Calculated properties

## Mn5Co8Al3 in C2/m
r2SCAN meta-GGA results
remark: the magnetic order is undecided
net magnetic moment: 0.00 μB per atom

## CrZr3O9 in P-3
r2SCAN+rVV10 results
net magnetic moment: 0.00 μB per atom

## CaFe11O16 in Pm
r2SCAN+U results
net magnetic moment: 0.93 μB per atom

## CeOsB2 in Pnma
r2SCAN meta-GGA results
net magnetic moment: 0.00 μB per atom

## KCr2F5 in P4/mmm
r2SCAN+U+rVV10 results
net magnetic moment: 0.00 μB per atom

## LuNi2Al5 in Immm
DFT (PBE) results
net magnetic moment: 0.00 μB per atom

## orthorhombic YMnO3 in Pnma
r2SCAN+U+rVV10 results
net magnetic moment: 0.80 μB per atom
experiment: YMnO3 (hexagonal, P63cm): saturation moment per atom 0.04 μB (in a saturating field, average per Mn over oxygen-deficient strained film on Al2O3 with coexisting ferromagnetic and antiferromagnetic regions, SQUID magnetometry)

## HPO3 in P21
r2SCAN+D4 results
net magnetic moment: 0.00 μB per atom

## Lu3GaC in Pm-3m
r2SCAN meta-GGA results
net magnetic moment: 0.00 μB per atom

## CaPtGa in Pnma
r2SCAN+rVV10 results
net magnetic moment: 0.00 μB per atom

## CdAl2Se4 in Pmm2
r2SCAN meta-GGA results
net magnetic moment: 0.00 μB per atom

## CeAgPO in R-3m
r2SCAN+rVV10 results
net magnetic moment: 0.00 μB per atom

## KCuO2 (potassium cuprate(III)) in Cmcm
r2SCAN meta-GGA results
net magnetic moment: 0.00 μB per atom

## NaRe2O6 in P4/mmm
r2SCAN meta-GGA results
net magnetic moment: 0.00 μB per atom

## CsMnAs in P4/nmm
DFT (PBE) results
net magnetic moment: 0.00 μB per atom

## SrCrSb in Pnma
r2SCAN meta-GGA results
net magnetic moment: 0.00 μB per atom

## CdTi2S4 in Fd-3m
r2SCAN meta-GGA results
net magnetic moment: 0.29 μB per atom

## LiCrVO3 in C2/m
PBE+U results
net magnetic moment: 0.50 μB per atom

## Cu2Se (copper(I) selenide) in R-3m
r2SCAN+rVV10 results
net magnetic moment: 0.00 μB per atom

## SrAl2ThO6 in Pmma
r2SCAN meta-GGA results
net magnetic moment: 0.00 μB per atom

## CuBTe2 in I-42d
r2SCANh results
net magnetic moment: 0.00 μB per atom

## Cs2InGaF6 in Fm-3m
r2SCAN meta-GGA results
net magnetic moment: 0.00 μB per atom

## CdCl2-type nickel iodide
r2SCAN+rVV10 results
net magnetic moment: 0.00 μB per atom

## KMnIn2Cl5 in P4/mmm
r2SCAN+rVV10 results
net magnetic moment: 0.00 μB per atom